Simulation summary

Formula & Space group & Case & Method & Result \\
\hline
U-Au compound UAu$_2$ & Cmmm, No. 65 & (001)-plane biaxial strain: +3% & PBEsol & distance from Au to its farthest first-shell neighbor 3.195 Å; ε$_{zz}$ (z normal to the (001) plane) -2.272 % \\
AgAuS$_2$ (silver gold sulfide) & C2/m, No. 12 & (010)-plane biaxial strain: +1.5% & r2SCAN+D3(BJ) & distance from Au to its farthest first-shell neighbor 2.372 Å; ε$_{zz}$ (z normal to the (010) plane) -0.694 % \\